First-principles data

* Au1 K1 Rb1 Sb1 (space group P21/m), neutral K vacancy (VK), 32-atom cell, from the pure elements: DFT (r2SCAN) E_form 1.65 eV
* ordered Mg0.25Hg0.5Zn0.25Te (space group R3m): HSE12 computed largest Eg near the Fermi energy 1.020 eV, computed E_gap (HOMO-LUMO) 1.020 eV